Calculated properties

GaAl5PSb4As (space group Pm), +0.75% biaxial strain in the (100) plane by DFT (PBE) -> average electron effective mass 0.10 m0
SrCaCd4Bi4 (space group P2/m), -3% biaxial strain in the (001) plane by DFT (PBEsol) -> calculated band-gap energy 0.00 eV
AlScAg₂O₄ (space group No. 164) by SevenNet-0 (machine-learned potential) -> lowest zone-center optical phonon frequency (negative if imaginary) 42.35 cm^-1
RuCo2IrSi8 (space group R3m) by PET-OMat-S (machine-learned potential) (remark: without LO-TO splitting) -> highest optical phonon frequency at Γ 352 cm^-1